Relaxed structures from a DFT study of Ag on Zn's site next to Li on Zn's site in ZnO (P63mc)

They can include metastable forms and reference structures, such as a clean host or a free molecule. Learned potentials proposed many of the starting structures, and made any amorphous part.

A periodic cell (AgLiO150Zn148, charge -2), relaxed in r2SCAN:
300
Lattice="16.1778 0 0 -8.0889 14.0103 0 0 0 15.6339" pbc="T T T"
Zn -0.001 1.867 0.001
Zn 3.235 1.867 0.001
Zn 1.617 4.67 0.005
Zn -0.001 7.471 0.003
Zn 3.235 7.471 0.003
Zn -4.853 10.273 0.003
Zn -1.618 10.272 0.001
Zn 4.852 10.272 0.001
Zn 8.087 10.273 0.003
Zn -6.472 13.075 0.005
O 6.457 1.864 1.945
O 9.706 1.866 1.888
O 12.955 1.864 1.945
O 8.085 4.671 1.912
O 11.327 4.671 1.912
O 0.001 1.867 1.979
O 3.233 1.867 1.979
O -1.609 4.676 1.968
O 1.617 4.67 1.982
O 4.843 4.676 1.968
O -3.227 7.476 1.97
O 0.001 7.472 1.98
O 3.233 7.472 1.98
O 6.461 7.476 1.97
O 9.706 7.482 1.96
O -4.854 10.275 1.98
O -1.619 10.272 1.979
O 1.617 10.27 1.976
O 4.853 10.272 1.979
O 8.088 10.275 1.98
O -6.472 13.075 1.984
O -3.237 13.074 1.976
O 0 13.06 1.952
O 3.235 13.06 1.952
O 6.472 13.074 1.976
Zn 8.095 0.937 2.537
Zn 11.317 0.937 2.537
Zn 9.706 3.729 2.53
Zn 1.617 0.935 2.612
Zn 4.859 0.935 2.606
Zn 14.553 0.935 2.606
Zn -0.005 3.735 2.61
Zn 3.239 3.735 2.61
Zn 6.479 3.735 2.561
Zn 12.933 3.735 2.561
Zn -1.62 6.536 2.612
Zn 1.617 6.537 2.612
Zn 4.855 6.536 2.612
Zn 8.09 6.527 2.567
Zn 11.322 6.527 2.567
Zn -3.236 9.337 2.611
Zn -0.001 9.341 2.61
Zn 3.235 9.341 2.61
Zn 6.47 9.337 2.611
Zn 9.706 9.336 2.611
Zn -4.851 12.142 2.611
Zn -1.613 12.145 2.605
Zn 1.617 12.146 2.602
Zn 4.847 12.145 2.605
Zn 8.085 12.142 2.612
O 8.07 0.926 4.502
O 11.342 0.926 4.502
O 6.462 3.725 4.528
O 9.706 3.735 4.501
O 12.95 3.725 4.528
O 8.092 6.551 4.534
O 11.32 6.551 4.534
O 1.617 0.935 4.588
O 4.85 0.932 4.579
O 14.562 0.932 4.579
O -0.001 3.736 4.584
O 3.235 3.736 4.584
O -1.621 6.536 4.585
O 1.617 6.539 4.588
O 4.855 6.536 4.585
O -3.235 9.34 4.585
O 0.001 9.339 4.586
O 3.233 9.339 4.586
O 6.469 9.34 4.585
O 9.706 9.345 4.586
O -4.853 12.143 4.588
O -1.617 12.142 4.578
O 1.617 12.147 4.574
O 4.851 12.142 4.578
O 8.087 12.143 4.588
Zn 9.706 1.866 5.141
Zn -0.007 1.868 5.216
Zn 3.241 1.868 5.216
Zn 6.491 1.87 5.195
Zn 12.921 1.87 5.195
Zn -1.641 4.658 5.213
Zn 1.617 4.668 5.214
Zn 4.875 4.658 5.213
Zn 8.1 4.66 5.174
Zn 11.312 4.66 5.174
Zn -3.253 7.459 5.215
Zn -0.006 7.47 5.218
Zn 3.241 7.47 5.218
Zn 6.487 7.459 5.215
Zn 9.706 7.458 5.199
Zn -4.852 10.271 5.216
Zn -1.617 10.279 5.214
Zn 1.617 10.287 5.215
Zn 4.852 10.279 5.214
Zn 8.086 10.271 5.216
Zn -6.472 13.076 5.215
Zn -3.228 13.079 5.215
Zn 0.004 13.105 5.213
Zn 3.23 13.105 5.213
Zn 6.462 13.079 5.215
O 9.706 1.616 7.028
O 7.906 4.776 7.074
O 11.506 4.776 7.074
O 0.001 1.86 7.192
O 3.233 1.859 7.192
O 6.467 1.86 7.165
O 12.945 1.86 7.165
O -1.584 4.666 7.183
O 1.617 4.669 7.189
O 4.818 4.666 7.183
O -3.222 7.505 7.185
O 0 7.473 7.193
O 3.234 7.473 7.193
O 6.456 7.506 7.185
O 9.706 7.487 7.176
O -4.857 10.283 7.193
O -1.618 10.276 7.189
O 1.617 10.274 7.189
O 4.852 10.276 7.189
O 8.091 10.283 7.193
O -0.021 13.048 7.175
O 3.255 13.048 7.175
O -6.472 13.076 7.191
O -3.242 13.076 7.191
O 6.476 13.076 7.191
Zn 1.617 0.932 7.822
Zn 4.869 0.94 7.82
Zn 14.542 0.94 7.82
Zn 0.005 3.728 7.819
Zn 3.229 3.728 7.819
Zn 6.477 3.729 7.804
Zn 12.935 3.729 7.804
Zn -1.632 6.528 7.803
Zn 1.617 6.537 7.814
Zn 4.866 6.528 7.803
Zn 8.089 6.533 7.805
Zn 11.323 6.533 7.805
Zn 0 9.344 7.814
Zn 3.235 9.344 7.814
Zn 9.706 9.338 7.818
Zn -3.235 9.352 7.821
Zn 6.469 9.352 7.821
Zn -4.853 12.148 7.823
Zn -1.618 12.145 7.824
Zn 4.852 12.145 7.824
Zn 8.087 12.148 7.823
Zn 1.617 12.166 7.804
Zn 8.109 0.942 7.851
Zn 11.303 0.942 7.851
Ag 9.706 3.658 8.094
O 1.617 0.933 9.8
O 4.852 0.94 9.797
O 8.079 0.92 9.789
O 11.333 0.92 9.789
O 14.56 0.94 9.797
O 0.01 3.734 9.798
O 3.224 3.734 9.798
O 6.447 3.742 9.786
O 12.965 3.742 9.786
O -1.614 6.54 9.789
O 1.617 6.537 9.795
O 4.848 6.54 9.789
O 8.077 6.549 9.788
O 11.334 6.549 9.788
O -3.235 9.347 9.8
O 0 9.336 9.794
O 3.234 9.336 9.794
O 6.469 9.347 9.8
O 9.706 9.34 9.798
O -4.854 12.145 9.801
O -1.622 12.133 9.8
O 1.617 12.129 9.786
O 4.856 12.133 9.8
O 8.088 12.145 9.801
O 9.706 3.705 10.315
Zn -0.008 1.866 10.42
Zn 3.242 1.866 10.42
Zn 6.523 1.866 10.403
Zn 12.889 1.866 10.403
Zn -1.614 4.668 10.415
Zn 1.617 4.671 10.425
Zn 4.848 4.668 10.415
Zn 8.071 4.666 10.431
Zn 11.341 4.666 10.431
Zn -3.234 7.472 10.414
Zn -0.002 7.471 10.417
Zn 3.236 7.471 10.417
Zn 6.468 7.472 10.414
Zn 9.706 7.453 10.41
Zn -4.854 10.274 10.42
Zn -1.613 10.277 10.423
Zn 1.617 10.28 10.415
Zn 4.847 10.277 10.423
Zn 8.088 10.274 10.42
Zn -6.472 13.078 10.425
Zn -3.225 13.086 10.415
Zn 0.012 13.11 10.403
Zn 3.222 13.11 10.403
Zn 6.459 13.086 10.415
Li 9.706 1.816 10.494
O 0.008 1.866 12.402
O 3.226 1.866 12.402
O 6.451 1.863 12.395
O 12.961 1.863 12.395
O -1.597 4.673 12.396
O 1.617 4.673 12.404
O 4.831 4.673 12.396
O 8.026 4.706 12.447
O 11.385 4.706 12.447
O -3.226 7.486 12.395
O 0.002 7.471 12.399
O 3.232 7.471 12.399
O 6.46 7.486 12.395
O 9.706 7.484 12.394
O -4.854 10.277 12.401
O -1.618 10.266 12.403
O 1.617 10.263 12.397
O 4.852 10.266 12.403
O 8.088 10.277 12.401
O -0.013 13.047 12.392
O 3.247 13.047 12.392
O -6.472 13.074 12.405
O -3.244 13.07 12.398
O 6.478 13.07 12.398
O 9.706 1.795 12.471
Zn 9.706 3.698 12.798
Zn 1.617 0.931 13.032
Zn 4.85 0.93 13.015
Zn 8.09 0.926 12.99
Zn 11.322 0.926 12.99
Zn 14.562 0.93 13.015
Zn 0.004 3.732 13.027
Zn 3.23 3.732 13.027
Zn 6.454 3.726 13.02
Zn 12.958 3.726 13.02
Zn -1.621 6.536 13.018
Zn 1.617 6.539 13.028
Zn 4.855 6.536 13.018
Zn 8.086 6.552 13.025
Zn 11.326 6.552 13.025
Zn -3.237 9.343 13.027
Zn 0 9.339 13.025
Zn 3.234 9.339 13.025
Zn 6.471 9.343 13.027
Zn 9.706 9.343 13.022
Zn -4.855 12.142 13.03
Zn -1.623 12.138 13.018
Zn 1.617 12.145 13.003
Zn 4.857 12.138 13.018
Zn 8.089 12.142 13.03
O 9.706 3.743 14.901
O 1.617 0.93 15.011
O 4.836 0.925 14.996
O 8.065 0.915 14.993
O 11.346 0.915 14.993
O 14.576 0.925 14.996
O 0.006 3.734 15.007
O 3.228 3.734 15.007
O 6.45 3.732 15.003
O 12.962 3.732 15.003
O -1.612 6.541 14.999
O 1.617 6.538 15.008
O 4.847 6.541 14.999
O 8.084 6.558 15.006
O 11.328 6.558 15.006
O -3.237 9.343 15.006
O -0.001 9.337 15.007
O 3.235 9.337 15.007
O 6.471 9.343 15.006
O 9.706 9.351 15.001
O -4.857 12.14 15.01
O -1.628 12.132 15
O 1.617 12.129 14.988
O 4.862 12.132 15
O 8.091 12.14 15.01
Zn 9.706 1.883 15.514
Zn 6.465 1.861 15.603
Zn 12.947 1.861 15.603
Zn -1.615 4.673 15.627
Zn 4.849 4.673 15.627
Zn 8.108 4.656 15.551
Zn 11.304 4.656 15.551
Zn -3.231 7.472 15.629
Zn 6.465 7.472 15.629
Zn 9.706 7.477 15.621
Zn 1.617 10.274 15.632
Zn -3.235 13.075 15.632
Zn 0 13.069 15.608
Zn 3.234 13.069 15.608
Zn 6.469 13.075 15.632
